DFT results

NaO₂Tl(101) surface (I4₁/amd, #141), 8.5 Å film / HSE06 / computed bandgap 2.13 eV
Co₂Ni₄Pt₃ (C2/m, #12) / PBEsol / computed bandgap 0.00 eV
RuSn₂(100) surface (I4/mcm, #140), 12.7 Å film / r2SCAN / computed bandgap 0.00 eV
F₂O₆P₂Zr (P3̄m1, #164), 2D sheet, 3 layers / r2SCAN+D3(BJ) / computed bandgap 4.85 eV
Ba₂CaO₆U (P2₁/c, #14) / HSEsol / computed bandgap 4.19 eV
Li2YO6I (R-3), (11-20) surface, 7.7 Å film / HSE06 / computed bandgap 2.68 eV
NbSnTa(100) surface (I4mm, #107), 8.8 Å film / HISS+SOC / computed bandgap 0.00 eV
AgAs₆AuCa₄Cu₈ (I4̄2m, #121) / HSE06 / computed bandgap 0.00 eV
Al₃Pt₂Rh, film, in (110) orientation,, about 8 Å thick, with Ru for the outermost Al / PBEsol / computed bandgap 0.00 eV
Ag6Al (R-3), (0001) surface, 11.6 Å film / HISS / computed bandgap 0.00 eV
Co₅Ni (Pm, #6) / rSCAN / computed bandgap 0.00 eV
SrZn₂(101̄0) surface (P6₃/mmc, #194), 5.0 Å film / HSE12s / computed bandgap 0.00 eV